crystal & symmetry & case & method & remark & result \\
\hline
Ga2SbPAs2 & P3m1 & on the lattice of Ga2AlPAs2 & r2SCAN & - & density of electronic states g(E) within roughly 0.4 eV on either side of the Fermi level 0.217 states/eV per atom \\
Pd$_{2}$MoTi$_{3}$ & P-3m1 & - & LDA & - & density of electronic states g(E) within roughly 0.4 eV on either side of the Fermi level 1.023 states/eV per atom \\
V$_{6}$Ta$_{4}$GeSi & P-3m1 & ε$_{biax}$ = -1% in the (0001) plane & PBEsol & - & density of electronic states g(E) within roughly 0.4 eV on either side of the Fermi level 0.969 states/eV per atom; E(ε) − E(0) 3.324 meV per atom; mean in-plane stress (negative in compression) -3.673 GPa \\
Fe5Ni6Sn & C2/m & - & PBEsol & - & density of electronic states g(E) within roughly 0.4 eV on either side of the Fermi level 0.825 states/eV per atom; spin polarization P close to the Fermi level -38.40 %; maximum spin magnetic moment on a single atom 2.535 μ_B \\
SnMnGe & I4mm & parallel spins & PBEsol & - & density of electronic states g(E) within roughly 0.4 eV on either side of the Fermi level 0.578 states/eV per atom; spin polarization P close to the Fermi level -6.79 %; maximum spin magnetic moment on a single atom 2.507 μ_B \\
PdPt$_{3}$Se$_{8}$ & R-3m & - & GFN1-xTB (tight binding) & - & density of electronic states g(E) within roughly 0.4 eV on either side of the Fermi level 0.200 states/eV per atom \\
La2Fe17 & R-3m & -1% biaxial strain in the (0001) plane & HSE06 & - & density of electronic states g(E) within roughly 0.4 eV on either side of the Fermi level 0.416 states/eV per atom; spin polarization P close to the Fermi level -42.17 %; maximum spin magnetic moment on a single atom 3.002 μ_B \\
Ga$_{4}$Au$_{4}$PdNi$_{3}$Pt$_{4}$ & I4mm & - & HSE06 & - & density of electronic states g(E) within roughly 0.4 eV on either side of the Fermi level 0.246 states/eV per atom \\
RuYbSe$_{3}$ & Pnma & - & PBEsol & doubtful: the cells may be in different spin or electronic states, so their differences needn't come from the stated change & density of electronic states g(E) within roughly 0.4 eV on either side of the Fermi level 2.071 states/eV per atom \\
Ru$_{2}$V$_{3}$ & C2/m & - & r2SCAN & - & density of electronic states g(E) within roughly 0.4 eV on either side of the Fermi level 0.879 states/eV per atom \\
Ag$_{10}$AuPt & Cm & +1.6% axial strain in the [010] direction & r2SCAN & - & density of electronic states g(E) within roughly 0.4 eV on either side of the Fermi level 0.277 states/eV per atom; E(ε) − E(0) 1.864 meV per atom; σ$_{uniaxial}$ (tensile > 0) 2.155 GPa \\
VMoTe$_{4}$ & P-3m1 & ε$_{biax}$ = +2% in the (0001) plane, all other strains zero & rev-vdW-DF2 & - & density of electronic states g(E) within roughly 0.4 eV on either side of the Fermi level 0.343 states/eV per atom; spin polarization P close to the Fermi level -18.45 %; maximum spin magnetic moment on a single atom 0.890 μ_B; E(ε) − E(0) 8.501 meV per atom; mean in-plane stress (negative in compression) 2.641 GPa \\